Q: What does GGA-PBEsol give for D019 Fe₃Sn?
A: The lowest ω_opt(Γ) (< 0 if imaginary) is 108.6 cm⁻¹.

Q: What does r²SCAN give for K2CaZnF6 [Fm-3m]?
A: The lowest ω_opt(Γ) (< 0 if imaginary) is -67.46 cm⁻¹, the average ε∞ is 2.106, the static refractive index n(0) averaged over directions is 1.451 and the extraordinary minus ordinary refractive index is 0.000.

Q: What does GGA-PBEsol give for LiBeP [P4/nmm] (uniaxially strained by -0.75% along [001])?
A: The lowest ω_opt(Γ) (< 0 if imaginary) is 195.8 cm⁻¹, the κl,avg (300 K) is 10.46 W/(m K), the lattice thermal conductivity perpendicular to the c axis at 300 K is 12.65 W/(m K) and the lattice thermal conductivity (κxx + κyy + κzz)/3 at 300 K with one isotope per element is 10.56 W/(m K).

Q: What does r²SCAN give for cubic perovskite CaSnO₃ [Pm3̄m]?
A: The lowest ω_opt(Γ) (< 0 if imaginary) is -127.3 cm⁻¹, the average ε∞ is 3.786, the static refractive index n(0) averaged over directions is 1.946 and the extraordinary minus ordinary refractive index is 0.000.

Q: What does rVV10 give for Pt3Se4Te2 [P3m1] (+0.8% uniaxial strain along [11-20])?
A: The lowest ω_opt(Γ) (< 0 if imaginary) is 28.86 cm⁻¹.

Q: What does r²SCAN give for TiZrGe₂As₂ [P4mm]?
A: The lowest ω_opt(Γ) (< 0 if imaginary) is 96.61 cm⁻¹.

Task: estimate the GGA-PBEsol result for BeMgSe₂ [I4̄2d].
Answer: lowest ω_opt(Γ) (< 0 if imaginary) 90.14 cm⁻¹, average ε∞ 5.545, κl,avg (300 K) 15.03 W/(m K), lattice thermal conductivity perpendicular to the c axis at 300 K 15.55 W/(m K), lattice contribution to the c-axis thermal conductivity at 300 K 13.98 W/(m K) and lattice thermal conductivity (κxx + κyy + κzz)/3 at 300 K with one isotope per element 16.35 W/(m K)

Task: estimate the PET-OMat-S (machine-learned potential) result for VPt₂Ag [P4/mmm].
Answer: lowest ω_opt(Γ) (< 0 if imaginary) 80.68 cm⁻¹

Task: estimate the MEAM (force field) result for CaF2-type PtAl₂ (under uniaxial strain of +2.4% in the [111] direction, other dimensions fixed).
Answer: lowest ω_opt(Γ) (< 0 if imaginary) 308.5 cm⁻¹

Q: What does MACE-MPA-0 (machine-learned potential) give for TiRhAl₂ [I4/mmm] (at a pressure of 4.5 GPa) (remark: doubtful)?
A: The lowest ω_opt(Γ) (< 0 if imaginary) is 128.8 cm⁻¹.

Task: estimate the HSE result for Pb₂AlTaO₆ [Fm3̄m] (at a pressure of 1.5 GPa).
Answer: lowest ω_opt(Γ) (< 0 if imaginary) 22.43 cm⁻¹

Task: estimate the MACE-MPA-0 (machine-learned potential) result for Ag3Cd2BiO6 [C2/m] (-2% biaxial strain in the (010) plane).
Answer: lowest ω_opt(Γ) (< 0 if imaginary) 29.95 cm⁻¹